First-principles data

PdF2-type MgF$_2$ by rSCAN (remark: doubtful: it includes the strain energy of another functional's geometry) -> energy relative to the rutile phase 53.16 meV/atom